| compound | symmetry | functional | single-crystal elastic constant C44 [GPa] | Poisson's ratio from the Hill-averaged bulk and shear moduli | longitudinal acoustic velocity (polycrystalline average) [km s⁻¹] | transverse wave speed cT in a polycrystalline solid [km s⁻¹] | Debye temperature from elastic wave velocities [K] |
|---|---|---|---|---|---|---|---|
| AuInPtSr | No. 160 | SevenNet-l3i5 (machine-learned potential) | 17.76 | 0.353 | 2.961 | 1.411 | 161.5 |
| InLaN | No. 129 | MACE-MPA-0 (machine-learned potential) | 3.93 | 0.377 | 3.118 | 1.387 | 150.0 |